First-principles data

MgNi3 (P-4m2), neutral Mg-on-Ni antisite (16-fold site), 24-atom cell, Mg-rich
functional: MS-B86bl
remark: doubtful: it includes the strain energy of another functional's geometry
formation energy: -1.30 eV

NaTlCdTe2 (C2/m), neutral interstitial lithium atom, 30-atom cell, from the pure elements
functional: MACE-MPA-0 (machine-learned potential)
formation energy: -0.85 eV

K2PbCr2O8 (R-3m), neutral lead-on-chromium antisite, 26-atom cell, from the pure elements
functional: r²SCAN
remark: doubtful: the cell's symmetry or starting geometry may have kept it from a lower structure
formation energy: 10.13 eV

Rh2Pt (P-3m1), neutral platinum-on-rhodium antisite, 27-atom cell, Pt-rich
functional: PET-MAD-S 1.6 (machine-learned potential)
formation energy: -0.19 eV

yttrium niobate (YNbO4) (P2/c), neutral niobium-on-yttrium antisite, 24-atom cell, from the pure elements
functional: HSE06
formation energy: 5.21 eV

SrCu2Al3 (Cmcm), neutral Al vacancy (7-fold site), 24-atom cell, from the pure elements
functional: r2SCAN+SOC
remark: doubtful: it includes the strain energy of another functional's geometry
formation energy: 1.86 eV

RbKZnGe (Amm2), neutral K interstitial, 32-atom cell, from the pure elements
functional: AM05
remark: doubtful: it includes the strain energy of another functional's geometry
formation energy: 1.37 eV

CdZn3S2Te2 (Pm), neutral Te-on-Cd antisite, 32-atom cell, from the pure elements
functional: r²SCAN
formation energy: 2.66 eV

NbCo3Ni3Al (Amm2), neutral nickel-on-aluminum antisite, 32-atom cell, from the pure elements
functional: r²SCAN
remark: doubtful: it includes the strain energy of another functional's geometry
formation energy: 1.38 eV

Na2ScTlCl6 (R3), neutral scandium-on-thallium antisite, 40-atom cell, from the pure elements
functional: mBEEF
remark: doubtful: it includes the strain energy of another functional's geometry
formation energy: 0.37 eV

TiCo6Al5 (Cmmm), neutral cobalt-on-aluminum antisite (site 1 of 3), 36-atom cell, from the pure elements
functional: MACE-MPA-0 (machine-learned potential)
formation energy: 1.82 eV

WMoSSe3, neutral selenium vacancy (site 1 of 3) in a sheet, 36-atom cell, from the pure elements
functional: r²SCAN
formation energy: 2.67 eV